Compound  Symmetry  Theory  Bulk modulus K [GPa]
Ni2AuSn2  P3m1  GGA-PBEsol  135
MgCdZn2Te4  P3m1  GGA-PBEsol  43
CoCu  R3m, no. 160  EAM (force field)  140
Pb$_{2}$ZrSnO$_{6}$  R3, no. 146  GGA-PBEsol  127
Sr6AsP2At3  C2/m  BEEF-vdW  27
Ti$_{2}$Co$_{5}$Cu  I4/mmm, no. 139  MACE-MPA-0 (machine-learned potential)  201
ZrAuCu  P-6m2  EAM (force field)  120
wolframite-type gallium tantalate  P2/c, no. 13  GGA-PBEsol  212
VSCl  C2/m, no. 12  rVV10  40
In$_{3}$GaN$_{2}$As$_{2}$  Cm, no. 8  GGA-PBEsol  88
BeZn$_{2}$Se$_{3}$  P3m1, no. 156  PET-OMAD-S+D3(BJ) (machine-learned potential)  72
FePd4Ni7  P2/m  EAM (force field)  149